First-principles data

1. Mo₆NbTi (Amm2), neutral vacant Mo site (site 4 of 4), 32-atom cell: HISS density of states within about 0.4 eV of the Fermi energy 0.587 states/eV per atom
2. SnTi₈ (I4/mmm): r2SCAN+SOC density of states within about 0.4 eV of the Fermi energy 1.193 states/eV per atom
3. HfTiS2Se2 (P2/m), neutral Se vacancy, 24-atom cell: DFT (LDA) density of states within about 0.4 eV of the Fermi energy 0.497 states/eV per atom
4. TaTiC (R3m), substitutional Hf on the Ta site (site 1 of 2), 1 in 8: r2SCAN+rVV10 density of states within about 0.4 eV of the Fermi energy 0.576 states/eV per atom